ordered GeS0.25Se0.5Te0.25 [R3m, #160] by PET-MAD-S 1.6 (machine-learned potential) (remark: without LO-TO splitting) → highest phonon wavenumber at q = 0 (without LO–TO splitting) 253 cm⁻¹
AgSn2InTe4 (silver tin indium telluride) [P2/m, #10] by DFT (r2SCAN) → density of states within about 0.4 eV of the Fermi energy 0.353 states/eV per atom
InSbF6 [R-3, #148] by AM05 → electron effective mass 0.86 m_e
SrC4O4 (strontium squarate) [I41/amd, #141] by MACE-MPA-0 (machine-learned potential) (remark: without LO-TO splitting) → highest phonon wavenumber at q = 0 (without LO–TO splitting) 2064 cm⁻¹